{"compound": "MgO", "system": "Al_{Mg}–Hᵢ complex, charge state 0, Cs symmetry", "method": "RPBE at r²SCAN's lattice", "mean H–Mg distance over 3 neighbors of the defect H atom in a 78-site cell with one k-point [angstrom]": 1.747, "shortest Al–O bond length at the defect (78-site supercell, single k-point) [angstrom]": 1.807}